First-principles data

Calculations on orthorhombic Pca2₁ ZrO₂ (biaxial strain +2% in the (101) film plane, domain-wall-free polarization switching through the t-phase) with r2SCAN+rVV10 yield a mean anion displacement relative to the cations of 0.528 angstrom and a path-averaged Z* per anion of -1.95 e.
Calculations on polar orthorhombic (Pca21) HfO₂ with La on 6.25% of the cation sites and compensating vacancies on 1.56% of the O sites (+2% biaxially strained (001) film, disorder represented by a single Hf₃₀La₂O₆₃ SQS, concerted polarization flip via Pbcm as the oxygens pass between cations from one side of their plane to the other) with r2SCAN+rVV10 yield a mean anion displacement relative to the cations of 0.732 angstrom and a path-averaged Z* per anion of -2.10 e.
Calculations on the polar orthorhombic Pca21 phase of ZrO₂ codoped with nitrogen on 1.56% and fluorine on 1.56% of the anion sites (no applied stress, Zr₃₂O₆₂NF supercell, polarization reversed uniformly by way of the tetragonal phase) with r2SCAN+rVV10 yield a mean anion displacement relative to the cations of 0.569 angstrom and a path-averaged Z* per anion of -1.94 e.
Calculations on polar orthorhombic (Pca21) ZrO2 with Mg on 6.25% of the cation sites and compensating vacancies on 3.12% of the O sites ((001) film at 0% biaxial strain, one quasi-random Zr30Mg2O62 cell, uniform polarization reversal with oxygen crossing the cation planes, through Pbcm) with r2SCAN+rVV10 (remark: the polar phase is strongly distorted; includes an atom's hop to another site) yield a mean anion displacement relative to the cations of 0.808 angstrom and a path-averaged Z* per anion of -2.00 e.
With r2SCAN+rVV10, we obtain for cation-codoped polar orthorhombic HfO₂ containing Al (6.25% of cation sites) and Mo (3.12% of cation sites) (unstressed, a single quasi-random Hf₂₉Al₂MoO₆₄ supercell, uniform P reversal in which polar and spacer layers trade places) a mean anion displacement relative to the cations of 0.486 angstrom and a path-averaged Z* per anion of -1.94 e.
Calculations on wurtzite AlN with Ca on 16.7% of the cation sites and Hf on 16.7% of the cation sites ((0001) film at +1% biaxial strain, one quasi-random Al32Ca8Hf8N48 cell, uniform polarization reversal through the layered hexagonal structure) with r2SCAN+rVV10 yield a mean anion displacement relative to the cations of 1.060 angstrom and a path-averaged Z* per anion of -3.06 e.
Calculations on hexagonal wurtzite Zn₀.₆₇Mg₀.₃₃O with 4.17% oxygen deficiency in the form of uncompensated vacancies (no applied stress, one quasirandom Zn₃₂Mg₁₆O₄₆ supercell, single-domain homogeneous reversal by way of the h-BN-type structure) with r2SCAN+rVV10 yield a mean anion displacement relative to the cations of 1.183 angstrom and a path-averaged Z* per anion of -2.10 e.
With r2SCAN+rVV10, we obtain for polar orthorhombic (Pca21) Hf0.5Zr0.5O2 with uncompensated vacancies on 3.12% of the O sites ((111) film at +2% biaxial strain, one quasi-random Hf16Zr16O62 cell, uniform polarization reversal with oxygen crossing the cation planes, through Pbcm) a mean anion displacement relative to the cations of 0.745 angstrom and a path-averaged Z* per anion of -2.04 e.
Calculations on cation-codoped polar orthorhombic ZrO₂ containing Mg (3.12% of cation sites) and Nb (6.25% of cation sites) (zero stress, single Zr₂₉Nb₂MgO₆₄ SQS, homogeneous polarization switching via the tetragonal phase) with r2SCAN+rVV10 yield a mean anion displacement relative to the cations of 0.566 angstrom and a path-averaged Z* per anion of -1.98 e.
Calculations on cation-codoped polar orthorhombic Hf₀.₅Zr₀.₅O₂ containing Ge (3.12% of cation sites) and Ti (3.12% of cation sites) (zero stress, single Hf₁₅Zr₁₅GeTiO₆₄ SQS, homogeneous polarization switching via the tetragonal phase) with r2SCAN+rVV10 yield a mean anion displacement relative to the cations of 0.527 angstrom and a path-averaged Z* per anion of -1.95 e.
Calculations on wurtzite GaN co-doped with Zn (8.33% of cation sites) and Hf (8.33% of cation sites) ((0001) thin film, in-plane biaxial strain -2%, one Ga₄₀Zn₄Hf₄N₄₈ quasirandom supercell, homogeneous ferroelectric switching along the path through the planar h-BN-like configuration) with r2SCAN+rVV10 yield a mean anion displacement relative to the cations of 1.330 angstrom and a path-averaged Z* per anion of -2.91 e.
Calculations on Sn-doped polar orthorhombic HfO₂ (Pca2₁) with Sn on 6.25% of cation sites (film orientation (001), biaxial strain +2%, one Hf₃₀Sn₂O₆₄ SQS, switching path: uniform, polar ↔ spacer layer swap) with r2SCAN+rVV10 yield a mean anion displacement relative to the cations of 0.496 angstrom and a path-averaged Z* per anion of -1.85 e.
Calculations on w-AlN:Fe with Fe at 16.7% of cation sites (no applied stress, one quasirandom Al₄₀Fe₈N₄₈ supercell, single-domain homogeneous reversal by way of the h-BN-type structure) with r2SCAN+rVV10 (remark: an electronic state is unsure) yield a mean anion displacement relative to the cations of 1.186 angstrom and a path-averaged Z* per anion of -2.80 e.
Calculations on polar orthorhombic (Pca21) Hf0.75Zr0.25O2 with Si on 3.12% of the cation sites (stress-free, one quasi-random Hf23Zr8SiO64 cell, uniform polarization reversal with the polar and spacer layers swapping roles) with r2SCAN+rVV10 yield a mean anion displacement relative to the cations of 0.521 angstrom and a path-averaged Z* per anion of -1.94 e.
Calculations on polar orthorhombic (Pca21) HfO₂ with In on 6.25% of the cation sites and compensating vacancies on 1.56% of the O sites ((001) thin film, in-plane biaxial strain 0%, one Hf₃₀In₂O₆₃ quasirandom supercell, homogeneous ferroelectric switching with the path passing through the tetragonal polymorph) with r2SCAN+rVV10 yield a mean anion displacement relative to the cations of 0.543 angstrom and a path-averaged Z* per anion of -1.95 e.
With r2SCAN+rVV10, we obtain for polar orthorhombic (Pca21) Hf₀.₂₅Zr₀.₇₅O₂ with Sr on 3.12% of the cation sites and compensating vacancies on 1.56% of the O sites (stress-free, one Zr₂₄Hf₇SrO₆₃ SQS, homogeneous ferroelectric reversal, oxygen shifting across the cation planes via the Pbcm phase) a mean anion displacement relative to the cations of 0.690 angstrom and a path-averaged Z* per anion of -2.02 e.